Crystal	System	Functional	Remark	E_B(Hf 4f7/2) − E_B(substrate Hf 4f7/2) [eV]	Hf 4f7/2 initial-state shift vs. the substrate line [eV]	Core-hole screening contribution to the Hf 4f7/2 BE shift relative to the substrate signal [eV]
hydroxylated m-HfO₂(1̄11) slab with 2.3 singly coordinated and 2.3 bridge-bonded OH groups per nm² of surface	surface Hf atom (bonded to 6 O, and to C of the adsorbate; 1.6 Å below the adsorbate-free surface's top heavy atom) beside intact adsorbed hexafluorobutadiene, coverage 0.76 per nm²	r2SCAN ΔSCF on r2SCAN+rVV10 geometries	its lab check passed, but had no case like this; a bond of the surface opens; less sure for a transition metal in a compound	-0.30	-0.30	0.00